Simulation summary

formula	system	functional	remark	harmonic wavenumber of the band's lowest mode [cm-1]	harmonic wavenumber of the band's highest mode [cm-1]	harmonic wavenumber (as seen by a field normal to the surface) [cm-1]	harmonic wavenumber (as seen by a field parallel to the surface) [cm-1]
α-cristobalite SiO2(101) with 4.9 single silanols per nm²	band of the Si-O stretch of OH bonded to Si (mixed with the motion of the slab's own bonds; 2 modes per cell) at the reacting site before the step O-HfCl3* + iPrOH → O-HfCl2(OiPr)* + HCl (earlier: HfCl4 binds at O-H and loses Cl as HCl), 1.6 nm² cell	r2SCAN+rVV10	such values missed their lab check in r2SCAN+rVV10	967	988	973	983